PtAu5 intermetallic [C2/m, monoclinic], at 12 GPa | LDA (VWN) | density of states within about 0.2 eV of the Fermi level 0.348 states/eV per atom
Ba2CuAu intermetallic [R3m, rhombohedral], on the lattice of Ba2CuZn | r2SCAN+SOC | density of states within about 0.2 eV of the Fermi level 0.691 states/eV per atom | mean Fermi velocity 3.348 10⁵ m/s
Cr2Rh intermetallic [Fd-3m, cubic] | PBEsol+SOC | density of states within about 0.2 eV of the Fermi level 0.804 states/eV per atom
Ta2W3Mn [R-3m] | r2SCAN+rVV10 | density of states within about 0.2 eV of the Fermi level 0.779 states/eV per atom | spin polarisation near the Fermi level 45.43 % | largest spin moment on one atom 2.751 μB
V6B3C [Amm2] | r²SCAN | density of states within about 0.2 eV of the Fermi level 0.295 states/eV per atom
vanadium tantalum nitride (VTa2N3) [R32, rhombohedral] | LDA (VWN) | density of states within about 0.2 eV of the Fermi level 0.067 states/eV per atom
ScZrRhCu intermetallic [F-43m, cubic], at 3 GPa | GGA-PBEsol | density of states within about 0.2 eV of the Fermi level 0.733 states/eV per atom | mean Fermi velocity 3.990 10⁵ m/s
Ta4NbCN4 [P3m1, trigonal] | PBEsol+SOC | density of states within about 0.2 eV of the Fermi level 0.316 states/eV per atom
RhTeS2 [C2/m, monoclinic], +0.8% biaxial strain in the (001) plane | N12 | density of states within about 0.2 eV of the Fermi level 0.313 states/eV per atom | mean Fermi velocity 5.826 10⁵ m/s | energy relative to the unstrained cell 1.251 meV/atom | mean in-plane stress, positive in tension 1.292 GPa
Cu2PS4 [I-42m, tetragonal] | GGA-PBEsol | density of states within about 0.2 eV of the Fermi level 0.856 states/eV per atom | shear modulus (Hill average) 16.43 GPa | Young's modulus (Hill average) 44.14 GPa | elastic constant C11 55.95 GPa | elastic constant C12 33.44 GPa | elastic constant C13 49.39 GPa
Rh2PtCuAl4 intermetallic [R-3m, rhombohedral] | optB88-vdW | density of states within about 0.2 eV of the Fermi level 0.293 states/eV per atom
BaSrZn2Sn2 [P-3m1] | GGA-PBEsol | density of states within about 0.2 eV of the Fermi level 0.255 states/eV per atom
AgGa intermetallic [P-6m2, hexagonal] | GGA-PBEsol | density of states within about 0.2 eV of the Fermi level 0.266 states/eV per atom | mean Fermi velocity 10.98 10⁵ m/s | shear modulus (Hill average) 25.18 GPa | Young's modulus (Hill average) 69.42 GPa | elastic constant C11 124.7 GPa | elastic constant C12 80.41 GPa
titanium gold silicide (TiAuSi2) [P4/mmm, tetragonal], on the lattice of TiAuAl2 | vdW-DF3-opt1 | density of states within about 0.2 eV of the Fermi level 0.587 states/eV per atom | mean Fermi velocity 4.374 10⁵ m/s
Ag3Sb [Pmmn], +2.25% biaxial strain in the (010) plane | r²SCAN | density of states within about 0.2 eV of the Fermi level 0.191 states/eV per atom | energy relative to the unstrained cell 6.210 meV/atom | mean in-plane stress, positive in tension 2.290 GPa
MoCo5 [P-62m] | r2SCAN+SOC (remark: doubtful) | density of states within about 0.2 eV of the Fermi level 1.003 states/eV per atom | largest spin moment on one atom 1.562 μB | largest orbital moment on one atom, in size 0.079 μB